formula & system & theory & remark & result \\
\hline
decomposition of Hf(N(CH$_{3}$)$_{2}$)2* to Hf(N(CH$_{3}$)$_{2}$)* and N(CH$_{3}$)$_{2}$* on the Hf/N-terminated (100) surface of HfN & - & harmonic transition-state theory on r2SCAN+rVV10//rev-vdW-DF2 & the same calculation in rev-vdW-DF2 missed its lab check on barriers; the program warned about an electronic state & log10 of the forward rate constant in s⁻¹ (200 °C) -3.8; log10 of the forward rate constant in s⁻¹ (300 °C) -0.9; log10 of the forward rate constant in s⁻¹ (400 °C) 1.1; log10 of the backward rate constant in s⁻¹ (300 °C, per site at unit coverages) 7.9 \\
the gas-phase reaction AlEt3 + HF → AlEt2F + C2H6 & - & r2SCAN-D4//PBE0-D3(BJ) & not checked against measurements; the reactants first form a complex; the barrier from the reactants' complex may be much higher & activation enthalpy at 298 K (one step, from separated reactants) -40.6 kJ/mol \\
substrate-free film of 8 cation planes cut parallel to (100) from a halite-type MgO crystal (Fm-3m) & in-plane lattice: relaxed, reference area: as cut, surfaces: bare & LDA on r2SCAN+rVV10 geometries & not checked against measurements & surface energy (mean of both faces) 1.12 J/m²; energy relative to the bulk rock salt (Fm-3m) phase 152.8 meV per cation; magnitude of the difference between its faces' vacuum levels 0.00 eV \\
interstitial N at the (114)[1-10] symmetric tilt grain boundary in C11b WSi2 & one solute atom per 0.82 nm² & DFT-r2SCAN & not checked against measurements & segregation energy from an interstitial site in bulk WSi2 (negative if bound) (most stable site) -2.63 eV \\
a-Si$_{3}$N$_{4}$ with 4.3 NH$_{2}$/nm² and 4.3 NH/nm² & reaction [C2H3O2]* + Hf(OiPr)4 → OiPr* + [C2H3O2]Hf(OiPr)3 (Hf(OiPr)4 = tetraisopropoxohafnium) at a full inhibitor layer of acetic acid (bound by AcOH + NH2* → C2H3O2* + NH3; 4.3 per nm²), less one molecule per cell,, A = 1.16 nm² per cell & ωB97M-V//r2SCAN+rVV10 & not checked against measurements; its edge-sharing tetrahedra may be unusually reactive; one patch of a glass that a learned potential made; the slab has a lower form & reaction energy (from the separated reactants to the adsorbed products) -1.46 eV; reaction energy (from the separated reactants to the separated products) -0.45 eV \\
otherwise bare Si(001)-2×1 with a single-atomic-layer Ge termination & reaction SiH2* → Si* + H2(g) (elimination from an adsorbed fragment; the group's H leaves with one of its own H atoms) bridging the two atoms of one dimer (Ge and Ge), A = 2.36 nm² per surface cell & transition-state theory on RPBE//r2SCAN+rVV10 & not checked against measurements; a higher saddle may lie on the way & log10 of the rate constant of crossing the barrier in s⁻¹ (400 °C) 0.9; log10 of the rate constant of crossing the barrier in s⁻¹ (600 °C) 3.7; log10 of the rate constant of crossing the barrier in s⁻¹ (800 °C) 5.4; log10 of the rate constant of crossing the barrier in s⁻¹ (1000 °C) 6.7 \\
OH-terminated amorphous SiO$_{2}$ (4.1 OH nm⁻²) & MoO2Cl2 adsorbed on a full inhibitor layer of aniline (bound by aniline + OH* → C6H6N* + H2O; 3.4 per nm²), less one molecule per cell,, A = 1.45 nm² per cell & HSE06-D3(BJ)//r2SCAN+rVV10 & not checked against measurements; one patch of a glass that a learned potential made; the slab has a lower form & molecular adsorption energy (negative if bound) -0.80 eV \\
interstitial H in non-crystalline In-Zn oxide of metal ratio In:Zn = 1:5 & model 4 (150 atoms/cell), Fermi level at E$_{C}$, reservoir ½H$_{2}$ & HSE06 (relaxed in HSE06) & a learned potential made the glass; the activation energy is too high, to judge by measurements & lowest formation energy plus long-range migration barrier (charge +1) 0.02 eV \\
indium monophosphide (InP) & $\mathrm{Fe_{In}}$, atoms exchanged with reservoirs of the pure elements & DFT-HSE06 & a hybrid suits this metal reservoir poorly; not checked against measurements & formation energy with Fermi level in mid gap 0.81 eV; most stable charge with Fermi level in mid gap -1 e; formation energy with Fermi level at valence band top (charge 0) 0.94 eV; formation energy with Fermi level at valence band top (charge -1) 1.51 eV \\
formation of [MoO(H$_{2}$O$_{2}$)(O$_{2}$)$_{2}$(H$_{2}$O)] and H$_{2}$O from [MoO(O$_{2}$)$_{2}$(H$_{2}$O)$_{2}$] and H$_{2}$O$_{2}$ in aqueous solution & ligand, in any protonation state: peroxide & ωB97M-V/SMD//B3LYP-D4 with no outer waters & not checked against measurements, and ωB97M-V/SMD's mean absolute error on binding constants is 8.1 log units & log10 of the equilibrium constant at 25 °C -3.1; standard Gibbs energy of reaction at 25 °C 17.8 kJ/mol \\
Si dangling bond (back-bonded to one Ge, one O and one Si) with added Cl near the interface between HfO$_{2}$/SiO$_{2}$ and Si$_{0.5}$Ge$_{0.5}$(001) strained to the Si lattice & distance into Si$_{0.5}$Ge$_{0.5}$ from interface 1: 0.6 Å (upper (001) face of Si$_{0.5}$Ge$_{0.5}$, SiO$_{2}$ overlayer) & HISS & one site in one model; shallow levels aren't counted; a lower structure may be missing & stable charge across the gap of Si0.5Ge0.5 0.00 e \\
5-layer stack of BN in Ab Ba Ab Ba Ab stacking & stacking notation starts at the bottom, capitals mark anions & r2SCAN+rVV10 & not checked against measurements & valence band maximum relative to the vacuum above (at 0.93 of the way from Γ to K) -6.082 eV; share of the valence band maximum on layer 1 from the bottom 13 %; share of the valence band maximum on layer 2 from the bottom 24 %; share of the valence band maximum on layer 3 from the bottom 26 %; share of the valence band maximum on layer 4 from the bottom 24 %; share of the valence band maximum on layer 5 from the bottom 13 % \\
amorphous organosilicate dielectric (SiCOH) averaging 0.33 methyl groups per silicon atom (simulated as Si$_{30}$C$_{10}$O$_{55}$H$_{30}$) & one Cl2 molecule & transition-state theory on r2SCAN+rVV10 & not checked against measurements; the glass is a bond-switching model; uncertain by an order of magnitude or more; a real film may be far more permeable; in some cells a lower path may be missing, or the top is approximate, as no saddle converged & log10 of the permeability in mol/(m s Pa) (dilute gas, 200 °C, median over 5 cells) -20.8; log10 of the permeability in mol/(m s Pa) (dilute gas, 400 °C, median over 5 cells) -19.2 \\
the gas-phase ion-pair formation e⁻ + Cu(acac)(PH3) → Cu(acac)⁻ + PH3⁺ + e⁻ & acac: acetylacetonato & ωB97M-V//ωB97X-D3(BJ) & not checked against measurements & thermochemical threshold energy at 0 K 10.85 eV \\
wurtzite GaN with 33.3% Gd on the cation sublattice & (0001) film, biaxial strain ε = -3%, one quasi-random cation arrangement in a Ga$_{32}$Gd$_{16}$N$_{48}$ cell & DFT-PBEsol & not checked against measurements & lattice constant a 3.303 Å; lattice constant c 5.514 Å \\
gas-phase DI process e⁻ + BH(PH$_{3}$) → 2e⁻ + BH⁺ + PH$_{3}$ & - & ωB97M-V//ωB97X-D3(BJ) & not checked against measurements & thermochemical threshold energy at 0 K 10.47 eV \\
freestanding (110)-oriented tetragonal HfO$_{2}$ (P42/nmc) thin film with a thickness of 4 cation layers & indices referred to a 3.6 × 3.6 × 5.2 Å cell, in-plane lattice parameters optimized, as-cut areas used, clean surfaces, symmetry-constrained & r2SCAN+rVV10 & not checked against measurements; keeps its phase only while its symmetry is held & lower principal in-plane strain from the bulk's lattice (positive if tensile) -2.39 %; higher principal in-plane strain from the bulk's lattice (positive if tensile) -1.55 %; energy gained by relaxing the in-plane lattice 36.0 meV per cation \\
[Cu(C$_{3}$H$_{4}$N$_{2}$)(OH)](aq) + C$_{3}$H$_{3}$N$_{2}$⁻(aq) ⇌ [Cu(C$_{3}$H$_{3}$N$_{2}$)$_{2}$]⁻(aq) + H$_{2}$O & ligand, in any protonation state: imidazole & r2SCAN-D4/SMD//B3LYP-D4 with no outer waters & the same calculation in ωB97M-V/SMD missed its lab check; the method's mean absolute error on like measurements is 8.8 log units & log10 of the binding constant at 25 °C 7.4 \\
gaseous IrBr4 & name: iridium tetrabromide & ωB97M-V//ωB97X-D3(BJ) & - & Ir 5d share of the extra electron's orbital in the relaxed anion 63 %; Br 4p share of the extra electron's orbital in the relaxed anion 36 %; root-mean-square radius of the extra electron's orbital in the relaxed anion 1.9 Å \\
H$_{2}$ dissociation (H$_{2}$* → 2 H*) on Mo(110) with 2.7 preadsorbed CH$_{2}$CHCH$_{2}$ per nm² & in-plane cell area 1.12 nm² & RPBE//rev-vdW-DF2 & - & activation barrier from the adsorbed reactant 0.01 eV; reverse activation barrier from the separately adsorbed products 1.00 eV; energy of the transition state relative to the gas-phase reactant -0.15 eV; energy of the transition state less that on the clean surface, both relative to the gas -0.02 eV \\
the first intermediate in the aqueous cleavage of the Si-N bond of Si(NH2)3-NH2 (a cluster model of silicon nitride) by F⁻ & 3 further explicit waters, etchant at 1 mol/L, associative path; at this point: adduct & B3LYP-D4/C-PCM & - & Si-N distance (bond to the leaving group) 1.852 Å; Si-F distance (new bond) 1.795 Å; angle between the new bond and the bond to the leaving group 176 degrees \\
interstitial H in non-crystalline Ga-Zn oxide of metal ratio Ga:Zn = 1:5 & sample #7, 150 atoms & DD-PBE0 & a learned potential made the glass; not checked against measurements & transition level below conduction band (+1/-1, between each charge's most stable site, counting only the hydride at -1) -0.19 eV; transition level below conduction band (+1/-1, between each charge's most stable site) -0.04 eV \\
alpha-quartz germanium(IV) oxide & $\mathrm{Y_{Ge}}$ & DFT-r2SCAN & - & Bader charge of the Y atom (defect charge +3) 2.28 e; Bader charge of the Y atom (defect charge +1) 2.27 e; Bader charge of the Y atom (defect charge -1) 2.25 e \\
a-InGaZnO$_{4}$ obtained at a quenching rate of 3 K ps⁻¹ & O atom (bonded to 1 In, 1 Ga and 2 Zn; 3.73 Å from the defect) at an O vacancy (charge 0; the missing O was bonded to 1 In, 1 Ga and 2 Zn; nearest metals Ga at 1.6 Å, Zn at 1.9 Å, Zn at 2.5 Å, In at 2.5 Å and Ga at 3.5 Å) & DFT-r2SCAN & such values missed their lab check; a learned potential made the glass & quadrupole coupling C_Q of ¹⁷O 2.28 MHz; field-gradient asymmetry η 0.68 \\